Fe$_{3}$GaZr$_{2}$ (P6$_{3}$/mmc) by DFT (r2SCAN) → magnetic moment per atom 0.00 Bohr magnetons per atom
PtSn$_{3}$Sr$_{3}$ (Imm2) by DFT (r2SCAN) → magnetic moment per atom 0.00 Bohr magnetons per atom
thortveitite (scandium pyrosilicate) (C2/m) by DFT (r2SCAN) → magnetic moment per atom 0.00 Bohr magnetons per atom
Sc2FeSi2 (C2/m) by DFT (r2SCAN) → magnetic moment per atom 0.00 Bohr magnetons per atom
Ba$_{2}$HfO$_{4}$ (I4/mmm) by DFT (r2SCAN) → magnetic moment per atom 0.00 Bohr magnetons per atom
BiGeTe$_{3}$ (R$\bar{3}$) by r2SCAN+D4 → magnetic moment per atom 0.00 Bohr magnetons per atom
GdKTe$_{6}$Th (Amm2) by DFT (r2SCAN) → magnetic moment per atom 0.00 Bohr magnetons per atom
Y2Ga7 (P-3m1) by DFT (r2SCAN) → magnetic moment per atom 0.00 Bohr magnetons per atom
Fe$_{2}$MnSn$_{3}$ (Cmmm) by DFT (r2SCAN) → magnetic moment per atom 1.26 Bohr magnetons per atom
N$_{2}$ScTa (P6$_{3}$/mmc) by DFT (r2SCAN) → magnetic moment per atom 0.00 Bohr magnetons per atom
BT4 (Pmmn) by DFT (r2SCAN) → magnetic moment per atom 0.00 Bohr magnetons per atom
NiTe$_{2}$V (Pmna) by DFT (r2SCAN) → magnetic moment per atom 0.00 Bohr magnetons per atom
Mo$_{7}$Ti (P4/mmm) by DFT (r2SCAN) → magnetic moment per atom 0.00 Bohr magnetons per atom
Mn$_{5}$Ni$_{8}$Sn$_{3}$ (Pm$\bar{3}$m) by DFT (r2SCAN) → magnetic moment per atom 1.44 Bohr magnetons per atom
Al$_{2}$Ta (Pnma) by DFT (r2SCAN) → magnetic moment per atom 0.00 Bohr magnetons per atom
eulytite-type bismuth orthogermanate by DFT (r2SCAN) → magnetic moment per atom 0.00 Bohr magnetons per atom
Ag$_{4}$Cd$_{3}$Sn (Pmma) by DFT (r2SCAN) → magnetic moment per atom 0.00 Bohr magnetons per atom
NbO$_{6}$Ti$_{2}$ (P$\bar{3}$1m) by DFT (r2SCAN) → magnetic moment per atom 0.11 Bohr magnetons per atom
rock-salt TiN (Fm-3m) by DFT (PBEsol) → magnetic moment per atom 0.00 Bohr magnetons per atom
AlGeV$_{6}$ (Pm$\bar{3}$) by r2SCAN+rVV10 (remark: the magnetic order is undecided) → magnetic moment per atom 0.29 Bohr magnetons per atom
C$_{4}$HfSc$_{5}$ (C2/m) by DFT (r2SCAN) → magnetic moment per atom 0.11 Bohr magnetons per atom
Sc4O4Se3 (Amm2) by DFT (r2SCAN) → magnetic moment per atom 0.00 Bohr magnetons per atom
BNZr$_{4}$ (Imma) by DFT (r2SCAN) → magnetic moment per atom 0.00 Bohr magnetons per atom
tetragonal ordered CdTe$_{0.5}$Se$_{0.25}$S$_{0.25}$ (I$\bar{4}$, tetragonal) by DFT (r2SCAN) → magnetic moment per atom 0.00 Bohr magnetons per atom
AlFe$_{7}$ (I4/mmm) by DFT (r2SCAN) → magnetic moment per atom 2.20 Bohr magnetons per atom
Ga$_{2}$Mn (P4/mmm) by DFT (r2SCAN) → magnetic moment per atom 0.00 Bohr magnetons per atom
SbZr$_{3}$ (I$\bar{4}$) by revTPSS → magnetic moment per atom 0.00 Bohr magnetons per atom
C$_{2}$V$_{3}$ (Cmcm) by DFT (r2SCAN) → magnetic moment per atom 0.00 Bohr magnetons per atom
Ir$_{4}$Sc$_{11}$ (Fm$\bar{3}$m) by DFT (r2SCAN) → magnetic moment per atom 0.00 Bohr magnetons per atom
C$_{2}$CrTi (R$\bar{3}$m) by DFT (r2SCAN) (remark: the magnetic order is undecided) → magnetic moment per atom 0.45 Bohr magnetons per atom
Ti5VC3 (C2/m) by DFT (r2SCAN) → magnetic moment per atom 0.00 Bohr magnetons per atom
Pa$_{2}$S$_{6}$V (C2/m) by r2SCAN+rVV10 → magnetic moment per atom 0.00 Bohr magnetons per atom